Computed values

C15H18ClNO (space group No. 4) by r2SCAN+rVV10 shifted to the HSE06 gap => refractive index at 26° from [001] at a wavelength of 589 nm 1.65, principal refractive index at 589 nm (50° from a) 1.75, b-axis refractive index at 589 nm 1.82
Li2CoSiO4 (space group Pna21) by r2SCAN+U shifted to the HSE06 gap => refractive index n along [100] at λ = 589 nm 1.71, b-axis refractive index at 589 nm 1.69, real part of the refractive index for E ∥ c at 589 nm 1.71
Pu2CuKTe4 (space group No. 63) by r2SCAN+rVV10 shifted to the HSE06 gap => refractive index n along [100] at λ = 589 nm 2.89, b-axis refractive index at 589 nm 3.05, real part of the refractive index for E ∥ c at 589 nm 2.98
HfMnMgS4 (space group No. 74) by r2SCAN shifted to the HSE06 gap => refractive index n along [100] at λ = 589 nm 2.60, b-axis refractive index at 589 nm 2.75, real part of the refractive index for E ∥ c at 589 nm 2.80